{"formula": "Zr5Ge3N", "sg": "No. 193", "case": "neutral Zr-on-Ge antisite defect (Zr_{Ge}), periodic cell with 36 atoms", "xc": "r²SCAN", "density of states within about 0.4 eV of the Fermi level [states/eV per atom]": 0.469}
{"formula": "Pd2NiAu", "sg": "No. 123", "case": "substitutional Hg impurity at the Au site (Hg_{Au}), 1-in-8 replacement", "xc": "GGA-PBEsol", "remark": "doubtful: the average over energy may be far from the value at the Fermi level itself, and can even change the other way", "spin polarisation near the Fermi level [%]": -49.07}
{"formula": "LaYS2", "sg": "No. 166", "case": "neutral S vacancy (V_{S}), 28-atom supercell, referenced to the pure elements", "xc": "r²SCAN", "formation energy [eV]": 5.0}
{"formula": "(001) Ag2Cu3Al surface", "sg": "No. 10", "case": "13.1 Å thick", "xc": "HSE", "computed band gap [eV]": 0.0}
{"formula": "Zr2Ge", "sg": "P31m", "case": "neutral Zr vacancy (11-fold site), 27-atom cell, Ge-rich", "xc": "r²SCAN", "formation energy [eV]": 2.4}
{"formula": "TiNbAl2", "sg": "P4/mmm", "xc": "TPSS", "density of states within about 0.4 eV of the Fermi level [states/eV per atom]": 0.619}
{"formula": "(001) VAlF5 surface", "sg": "No. 71", "case": "11.3 Å thick", "xc": "HSE", "mean distance to the nearest neighbour [Å]": 1.819, "distance between the film's outermost nuclei [Å]": 11.03, "shortest distance between two atoms [Å]": 1.676}
{"formula": "BaPtTe", "sg": "No. 63", "xc": "HSE", "volume [Å³/atom]": 29}
{"formula": "(110) Sn2MnTe4 surface", "sg": "No. 12", "case": "11.7 Å thick", "xc": "GGA-PBEsol", "surface energy [J/m2]": 0.4}
{"formula": "(010) La2MnNiO6 surface", "sg": "No. 14", "case": "8.1 Å thick", "xc": "HSE", "net magnetic moment [μB/atom]": 0.5}
{"formula": "AuAgBiSe3", "sg": "P21/m", "case": "(010) surface, 6.1 Å film", "xc": "HSE", "density of states within about 0.2 eV of the Fermi level [states/eV per atom]": 0.145}
{"formula": "LuWO4Cl", "sg": "No. 2", "case": "substitutional I impurity at the Cl site (I_{Cl}), 1-in-4 replacement", "xc": "HISS", "computed widest gap near the Fermi level [eV]": 4.045, "computed gap between filled and empty levels [eV]": 4.045}